First-principles data

| Compound | Space group | System | Theory | Result |
|---|---|---|---|---|
| WPd2Pt | I4/mmm | +3% biaxial strain in the (001) plane | GGA-PBEsol | volume 15.1 Å³ per atom |
| SnNiFe2 | P4/mmm | - | MACE-MPA-0 (machine-learned potential) | shear modulus (Hill average) 43.27 GPa; Young's modulus (Hill average) 118.1 GPa; elastic constant C11 170.8 GPa; elastic constant C12 160.6 GPa; elastic constant C13 107.6 GPa; elastic constant C33 213.4 GPa |
| Pb3S2Te | C2/m | ordered variant in C2/m | optPBE-vdW | energy relative to the C2/c order -8.204 meV/atom |
| Al4N2AsSb | P3m1 | at 5 GPa | GGA-PBEsol | change in volume -5.258 % |